the reaction cyclo[C(CHC)CCHCHCH]* + O* → cyclo[C(CHC)CCCHCH]* + OH* on Rh(211) by RPBE//rev-vdW-DF2 → activation barrier from the separately adsorbed reactants 1.75 eV